Simulation summary

Within HISS + transition-state theory with r²SCAN prefactors, O-site F in amorphous In-Ga mixed oxide ([In]:[Ga] = 1:2) (averaged over sites) (remark: a learned potential made the glass; not checked against measurements; a lower hop is often missed; one hop doesn't show how mobile it is) is found to have a log₁₀(k/s⁻¹) for the lowest-barrier F hop to another site, q = +1, 100 °C of -11.1, a log₁₀(k/s⁻¹) for the lowest-barrier F hop to another site, q = +1, 250 °C of -4.1 and a log₁₀(k/s⁻¹) for the lowest-barrier F hop to another site, q = +1, 400 °C of -0.2. Within HISS + transition-state theory with r²SCAN prefactors, interstitial O2 in a-InGaZnO4 (mean over sites beside voids) (remark: a learned potential made the glass; not checked against measurements; it may sooner change its charge at most sites; a lower hop is often missed; one hop doesn't show how mobile it is) is found to have a log₁₀(k/s⁻¹) of the lowest-barrier O2 migration hop at 100 °C, q = 0 of -17.2, a log₁₀(k/s⁻¹) of the lowest-barrier O2 migration hop at 250 °C, q = 0 of -8.8 and a log₁₀(k/s⁻¹) of the lowest-barrier O2 migration hop at 400 °C, q = 0 of -4.1. Within DD-PBE0 + transition-state theory with r²SCAN prefactors, an O vacancy occupied by a single H atom in amorphous In-Si-Zn-O (In:Si:Zn = 3:1:2) (averaged over sites) (remark: a learned potential made the glass; not checked against measurements) is found to have a base-10 logarithm of the transition-state-theory rate (per second) of the lowest-barrier H hop between metal neighbors, q = +1, 100 °C of -6.1, a base-10 logarithm of the transition-state-theory rate (per second) of the lowest-barrier H hop between metal neighbors, q = +1, 250 °C of -0.7 and a base-10 logarithm of the transition-state-theory rate (per second) of the lowest-barrier H hop between metal neighbors, q = +1, 400 °C of 2.3. Within r²SCAN + transition-state theory, a single H trapped at an O vacancy in amorphous In–W–O with an In:W cation ratio of 5:1 (averaged over sites) (remark: a learned potential made the glass; not checked against measurements; in r2SCAN it would probably ionise first at some sites) is found to have a base-10 logarithm of the transition-state-theory rate (per second) of the lowest-barrier H hop between metal neighbors, q = +1, 100 °C of -3.0, a base-10 logarithm of the transition-state-theory rate (per second) of the lowest-barrier H hop between metal neighbors, q = +1, 250 °C of 1.8 and a base-10 logarithm of the transition-state-theory rate (per second) of the lowest-barrier H hop between metal neighbors, q = +1, 400 °C of 4.4. interstitial Cl in amorphous In-Ga-Zn oxide (In:Ga:Zn = 1:3:2) (mean over sites) was studied in HSE06 (relaxed in HSE06) + transition-state theory with r²SCAN prefactors (remark: a learned potential made the glass; not checked against measurements; a lower hop is often missed; one hop doesn't show how mobile it is), where its log₁₀(k/s⁻¹) for the lowest-barrier Cl hop to another site, q = -1, 100 °C equals -5.3, its log₁₀(k/s⁻¹) for the lowest-barrier Cl hop to another site, q = -1, 250 °C equals -0.1 and its log₁₀(k/s⁻¹) for the lowest-barrier Cl hop to another site, q = -1, 400 °C equals 2.8. an O vacancy occupied by a single H atom in amorphous In-Ga-Zn-O (In:Ga:Zn = 3:2:1) (averaged over sites) was studied in HSE06 + transition-state theory with r²SCAN prefactors (remark: a learned potential made the glass; not checked against measurements; in r2SCAN it would probably ionise first at some sites), where its base-10 logarithm of the transition-state-theory rate (per second) of the lowest-barrier H hop between metal neighbors, q = +1, 100 °C equals -7.6 and its base-10 logarithm of the transition-state-theory rate (per second) of the lowest-barrier H hop between metal neighbors, q = +1, 250 °C equals -1.6. O interstitial in amorphous In-Zn-O (In:Zn = 1:2) (averaged over sites) was studied in HSE06 + transition-state theory with r²SCAN prefactors (remark: a learned potential made the glass; not checked against measurements; it may sooner change its charge at some sites; a lower hop is often missed), where its log10(rate/s⁻¹) of the lowest-barrier onward hop of the spare oxide ion, q = -2, T = 100 °C equals 2.4, its log10(rate/s⁻¹) of the lowest-barrier onward hop of the spare oxide ion, q = -2, T = 250 °C equals 5.5 and its log10(rate/s⁻¹) of the lowest-barrier onward hop of the spare oxide ion, q = -2, T = 400 °C equals 7.2. (N2)_i in a-GaZnO (Ga:Zn = 5:1) (mean over sites beside voids) was studied in DD-PBE0 + transition-state theory with r²SCAN prefactors (remark: a learned potential made the glass; not checked against measurements; a lower hop is often missed; one hop doesn't show how mobile it is), where its log₁₀(k/s⁻¹) of the lowest-barrier N2 migration hop at 100 °C, q = 0 equals -12.3, its log₁₀(k/s⁻¹) of the lowest-barrier N2 migration hop at 250 °C, q = 0 equals -5.2 and its log₁₀(k/s⁻¹) of the lowest-barrier N2 migration hop at 400 °C, q = 0 equals -1.3. oxygen vacancy in amorphous indium–yttrium oxide (In:Y atomic ratio 5:1) (averaged over sites) was studied in DD-PBE0 + transition-state theory with r²SCAN prefactors (remark: a learned potential made the glass; not checked against measurements), where its order of magnitude (log10) of the per-second rate of the vacancy's lowest-barrier move at 100 °C, charge state +2 equals 4.0, its order of magnitude (log10) of the per-second rate of the vacancy's lowest-barrier move at 250 °C, charge state +2 equals 6.6 and its order of magnitude (log10) of the per-second rate of the vacancy's lowest-barrier move at 400 °C, charge state +2 equals 8.0. Within HISS + transition-state theory with r²SCAN prefactors, a single H trapped at an O vacancy in amorphous In–W–O with an In:W cation ratio of 14:1 (averaged over sites) (remark: a learned potential made the glass; not checked against measurements; only 4 of 12 sites gave a value; in r2SCAN it would probably ionise first at some sites) is found to have a log10 of the lowest-barrier hop's rate per second (charge +1, the O about the H rearrange, at 100 °C) of 5.4, a log10 of the lowest-barrier hop's rate per second (charge +1, the O about the H rearrange, at 250 °C) of 7.6 and a log10 of the lowest-barrier hop's rate per second (charge +1, the O about the H rearrange, at 400 °C) of 8.8. the O-site Cl dopant in amorphous InGaZnO (In/Ga/Zn = 1/4/1) (averaged over sites) was studied in HISS + transition-state theory with r²SCAN prefactors (remark: a learned potential made the glass; not checked against measurements; a lower hop is often missed; one hop doesn't show how mobile it is), where its log₁₀(k/s⁻¹) for the lowest-barrier Cl hop to another site, q = +1, 100 °C equals -12.8, its log₁₀(k/s⁻¹) for the lowest-barrier Cl hop to another site, q = +1, 250 °C equals -5.4 and its log₁₀(k/s⁻¹) for the lowest-barrier Cl hop to another site, q = +1, 400 °C equals -1.3. a single H trapped at an O vacancy in amorphous In–Mg–O with an In:Mg cation ratio of 5:1 (averaged over sites) was studied in HSE06 + transition-state theory with r²SCAN prefactors (remark: a learned potential made the glass; not checked against measurements), where its common logarithm of the jump frequency in s⁻¹, lowest-barrier step from H on a metal to a hydroxyl group, charge +1, 100 °C equals -0.8, its common logarithm of the jump frequency in s⁻¹, lowest-barrier step from H on a metal to a hydroxyl group, charge +1, 250 °C equals 3.1 and its common logarithm of the jump frequency in s⁻¹, lowest-barrier step from H on a metal to a hydroxyl group, charge +1, 400 °C equals 5.4. O interstitial in amorphous Ga-Zn-O (Ga:Zn = 1:2) (averaged over sites) was studied in HSE06 (relaxed in HSE06) + transition-state theory with r²SCAN prefactors (remark: a learned potential made the glass; not checked against measurements; it may sooner change its charge at some sites; a lower hop is often missed), where its log10(rate/s⁻¹) of the lowest-barrier onward hop of the spare oxide ion, q = -2, T = 100 °C equals 1.8, its log10(rate/s⁻¹) of the lowest-barrier onward hop of the spare oxide ion, q = -2, T = 250 °C equals 5.0 and its log10(rate/s⁻¹) of the lowest-barrier onward hop of the spare oxide ion, q = -2, T = 400 °C equals 6.8. H interstitial in amorphous In-Ta-O (In:Ta = 5:1) (averaged over sites) was studied in HSE06 + transition-state theory with r²SCAN prefactors (remark: a learned potential made the glass; not checked against measurements; in r2SCAN it would probably ionise first at most sites), where its base-10 logarithm of the transition-state-theory rate (per second) of the lowest-barrier H hop between metal neighbors, q = -1, 100 °C equals 0.1, its base-10 logarithm of the transition-state-theory rate (per second) of the lowest-barrier H hop between metal neighbors, q = -1, 250 °C equals 3.9 and its base-10 logarithm of the transition-state-theory rate (per second) of the lowest-barrier H hop between metal neighbors, q = -1, 400 °C equals 6.0. an O vacancy in amorphous In-Nb oxide (In:Nb = 5:1) (mean over sites) was studied in r²SCAN + transition-state theory (remark: a learned potential made the glass; not checked against measurements; leaves out hops that are too fast for the theory, which lowers the mean), where its order of magnitude (log10) of the per-second rate of the vacancy's lowest-barrier move at 100 °C, charge state +2 equals 5.2, its order of magnitude (log10) of the per-second rate of the vacancy's lowest-barrier move at 250 °C, charge state +2 equals 7.2 and its order of magnitude (log10) of the per-second rate of the vacancy's lowest-barrier move at 400 °C, charge state +2 equals 8.5. the O-site Cl dopant in amorphous InGaZnO (In/Ga/Zn = 4/2/3) (averaged over sites) was studied in r²SCAN + transition-state theory (remark: a learned potential made the glass; not checked against measurements; a lower hop is often missed; one hop doesn't show how mobile it is), where its log₁₀(k/s⁻¹) for the lowest-barrier Cl hop to another site, q = +1, 100 °C equals -8.1, its log₁₀(k/s⁻¹) for the lowest-barrier Cl hop to another site, q = +1, 250 °C equals -2.2 and its log₁₀(k/s⁻¹) for the lowest-barrier Cl hop to another site, q = +1, 400 °C equals 1.0.